Computed values

Crystal, System, Method, Remark, "ε(+3/+2) − E_VBM, In0.5Ga0.5As [eV]"
V_As close to the interface of Al2O3 and As-terminated In0.5Ga0.5As(001), "3.8 Å into the In0.5Ga0.5As from interface 1, the upper As-terminated (001) face of In0.5Ga0.5As against Al2O3, at a site bonded to 2 Ga + 2 In", HISS, one site in one model; a metastable level in HSE06; the same calculation in HSE06 missed its lab check, 0.24